DFT results

Calculations on manganese(II) aluminate spinel with Boltzmann equation in r2SCAN (remark: without scattering by spins) yield a lattice thermal conductivity anisotropy ratio κ_max/κ_min at 300 K (BTE, r2SCAN) of 1.00, a smallest eigenvalue of the κ_L tensor at 300 K (r2SCAN-BTE) of 17.30 W/m·K and an isotropic average of the lattice thermal conductivity tensor at 300 K (Boltzmann transport, r2SCAN meta-GGA) of 17.30 W/m·K.
Calculations on CuInSiS4 [I-4] with DD-r2SCANH with spin-orbit coupling yield a calculated band gap of 3.0 eV.
Calculations on lanthanum(III) tungstate (La2W3O12) [#15] with Boltzmann equation in r2SCAN yield a proportion of κ_L due to wave-like phonon tunnelling at 300 K (Boltzmann equation, r2SCAN) of 21.41 % and a mean fractional phonon linewidth at T = 300 K from r²SCAN Boltzmann transport calculations of 2.90 %.
With r2SCAN, we obtain for CaCu2In [#51] a bandwidth of hyperbolic dispersion of 0.00 eV, a CIELAB chroma of 8, a CIELAB L* of 84.3, a redness (a*) of 0.00, a colour coordinate b* of 8 and a smallest principal plasma frequency ħω_p of 4.82 eV.
With r2SCAN, we obtain for YAM (yttrium aluminium monoclinic) a high-frequency dielectric constant of 3.43, a lowest optical phonon frequency at Γ of 75 cm^-1 and a wavenumber of the highest vibrational mode at the Brillouin zone center with TO–LO splitting of 916 cm^-1.
With r2SCAN, we obtain for Mn3Ga2Al [#123] a V/N of 14 Å³/atom.
With r2SCAN+rVV10, we obtain for ordered MoSe0.5S1.5 [#156] a highest principal lattice thermal conductivity (LTC) at 300 K from an r2SCAN phonon BTE calculation of 82.01 W/m·K and an increase in lattice thermal conductivity on isotopic purification at 300 K (dispersion-corrected r2SCAN) of 16.1 %.
With r2SCAN, we obtain for SrAgGe [#187] a bulk modulus B_0 of 47 GPa.
With r2SCAN+rVV10, we obtain for the (1 0 0) surface of ZnBe2S3 [#43] an E_surf of 0.8 J m-2.
With r2SCAN, we obtain for K2NdAs5O15 [#9] an electronic part of the relative permittivity at the r²SCAN level of 2.82.
Calculations on UNi4P2 [#136] with r2SCAN yield a magnetic moment of 0.0 μB/atom.
Calculations on Th5CSb3 [#193] with r2SCAN yield a ΔH_f of -0.9 eV per atom.
With Boltzmann equation in r2SCAN, we obtain for Zr3SnO8 [#1] (temperature: 300) an isotropic average of the lattice thermal conductivity tensor at 300 K (Boltzmann transport, r2SCAN meta-GGA) of 6.77 W/m·K, a lowest directional κ_L at 300 K (r2SCAN) of 6.10 W/m·K, a lattice thermal conductivity anisotropy ratio κ_max/κ_min at 300 K (BTE, r2SCAN) of 1.24, a mean fractional phonon linewidth at T = 300 K from r²SCAN Boltzmann transport calculations of 1.80 % and a proportion of κ_L due to wave-like phonon tunnelling at 300 K (Boltzmann equation, r2SCAN) of 6.00 %.
With r2SCAN, we obtain for CaMgTl [#189] a bandwidth of hyperbolic dispersion of 0.27 eV, a CIELAB chroma of 4, a CIELAB L* of 83, a redness (a*) of 4, a colour coordinate b* of 2 and a smallest principal plasma frequency ħω_p of 2.55 eV.
With r2SCAN, we obtain for Sr3Pd2P3 [#189] a smallest principal plasma frequency ħω_p of 1.92 eV, a second-largest principal plasma energy ħω_p as a fraction of the largest of 1, a solar absorptance α_s (flat surface) of 56 %, a luminous transmittance in daylight (10 nm film) of 55 %, a −Re(ε)/Im(ε) at a wavelength of 633 nm of 0.00 and a reflectivity at 633 nm of 19 %.
Calculations on Pd2SnBi [#59] with r2SCAN+rVV10 yield a ΔH_f of -0.4 eV per atom.
With r2SCAN, we obtain for the (1 0 2) surface of TbFeB [#62] a work function Φ of 3.4 eV.
Calculations on TiIr3Al2 [#164] with r2SCAN yield a ΔH_f of -1.0 eV per atom.
Calculations on LiRuF6 [#148] with r2SCAN (remark: without scattering by spins) yield a lattice thermal conductivity κ_a at 300 K from r2SCAN BTE calculations of 1.64 W/m·K, a lattice thermal conductivity along the b axis at 300 K (BTE, r2SCAN) of 1.64 W/m·K, a c-axis κ_lat at 300 K from first-principles Boltzmann transport (r²SCAN) of 1.86 W/m·K, a direction-averaged phonon thermal conductivity of the isotopically pure crystal at 300 K from the Boltzmann transport equation with r2SCAN of 1.72 W/m·K and a highest principal lattice thermal conductivity (LTC) at 300 K from an r2SCAN phonon BTE calculation of 1.86 W/m·K.
With r2SCAN, we obtain for Ba2Au17 [#166] a V/N of 20 Å³/atom.
Calculations on Bi6MoO12 [#148] with HSE06 yield a calculated band gap of 2.7 eV.
With r2SCAN, we obtain for ScRuSn [#139] a crystal density of 7.20 g cm⁻³, a decomposition energy (negative if stable) of -69 meV/atom, a cohesive energy (E_coh) of 5.19 eV per atom and an electronic density of states at the Fermi level N(E_F) of 0.27 per eV per atom.
With r2SCAN, we obtain for Ag2NiO2 [#12] a largest atomic magnetic moment of 0.72 μB, a magnetization of 0.14 T, an abs((N_↑ − N_↓)/(N_↑ + N_↓)) at E_F of 80 % and an energy of the lowest non-ferromagnetic order relative to the ferromagnetic state of 5 meV per magnetic atom.
With r2SCAN+rVV10, we obtain for the (120) surface of Sc5Te4 [I4/m] an E_surf of 0.6 J m-2.
Calculations on silicon monotelluride (SiTe) [#160] with optB86b-vdW yield a ΔH_f of 0.2 eV per atom.
Calculations on Sr2V3O9 [#9] (gap: HSE06, wavelength: 270, thickness: 500) with an independent-particle absorption spectrum (r2SCAN+U, shifted to HSE06's gap) yield a calculated blueshift of the optical absorption onset from the electronic band gap of 0.92 eV, a refractive index at 270 nm of 2.38 and a double refraction for 270 nm light of 0.253.
Calculations on Mo2OsB2 [#58] with r2SCAN yield a crystal density of 12.09 g cm⁻³, a decomposition energy (negative if stable) of 50 meV/atom, a cohesive energy (E_coh) of 6.72 eV per atom and an electronic density of states at the Fermi level N(E_F) of 0.56 per eV per atom.
Calculations on Sr2ZnAl3 [#8] with isotropic Eliashberg theory in r2SCAN yield an isotropic Eliashberg T_c of 0.0 K.
With MPB, on r2SCAN with the gap of HSE06, we obtain for wurtzite gallium monoarsenide (remark: the shortest wavelength that was tried) a min. wavelength for anomalous dispersion (negative β_2) in a waveguide of 1022 nm.
With r2SCAN, we obtain for WCo7 [P-6m2] a bulk modulus B_0 of 231 GPa.
With r2SCAN, we obtain for palladium monoselenide (PdSe) [#84] a bandwidth of hyperbolic dispersion of 0.00 eV, a CIELAB chroma of 2, a CIELAB L* of 74, a redness (a*) of 2, a colour coordinate b* of 0.0 and a solar absorptance α_s (flat surface) of 51 %.
With r2SCAN, we obtain for AgGa2AsSe2 [#119] a bulk modulus B_0 of 61 GPa.